{"compound": "gaseous ZrFCl3", "system": "name: trichlorofluorozirconium", "method": "B2GP-PLYP-D3(BJ)//ωB97X-D3(BJ)", "remark": "not checked against measurements", "adiabatic ionization energy [eV]": 11.36, "vertical electron affinity [eV]": 0.60, "adiabatic electron affinity [eV]": 1.33, "anion vertical detachment energy [eV]": 2.13}
{"compound": "gaseous RuH", "system": "name: ruthenium monohydride", "method": "ωB97M-V//ωB97X-D3(BJ)", "remark": "not checked against measurements; a ground state's spin is unsure", "adiabatic ionization energy [eV]": 8.23}
{"compound": "gaseous TiF2Cl2", "system": "name: dichlorodifluorotitanium", "method": "r2SCAN-D4//ωB97X-D3(BJ)", "remark": "not checked against measurements", "adiabatic ionization energy [eV]": 11.40, "vertical electron affinity [eV]": 1.30, "adiabatic electron affinity [eV]": 2.00, "anion vertical detachment energy [eV]": 2.55}
{"compound": "gaseous CH2Br2", "system": "name: dibromomethane", "method": "r2SCAN-D4//ωB97X-D3(BJ)", "remark": "not checked against measurements", "adiabatic ionization energy (the cation is rearranged) [eV]": 9.90, "adiabatic electron affinity (the anion is in loosely held pieces) [eV]": 1.06, "anion vertical detachment energy (the anion is in loosely held pieces) [eV]": 3.42}
{"compound": "gaseous AlMe2(NMe2)", "system": "name: (dimethylamido)dimethylaluminium", "method": "CCSD(T)//ωB97X-D3(BJ)", "remark": "not checked against measurements", "adiabatic ionization energy [eV]": 7.83}
{"compound": "gaseous SiOF2", "system": "name: difluorooxosilicon", "method": "r2SCAN-D4//ωB97X-D3(BJ)", "adiabatic ionization energy [eV]": 11.48}
{"compound": "gaseous Mo(OH)3", "system": "name: trihydroxomolybdenum", "method": "ωB97M-V//ωB97X-D3(BJ)", "remark": "not checked against measurements; a ground state's spin is unsure", "adiabatic ionization energy [eV]": 7.51}
{"compound": "gaseous IrF3(OH)", "system": "name: trifluoro(hydroxo)iridium", "method": "B2GP-PLYP-D3(BJ)//ωB97X-D3(BJ)", "remark": "not checked against measurements; a ground state's spin is unsure", "adiabatic ionization energy [eV]": 11.09}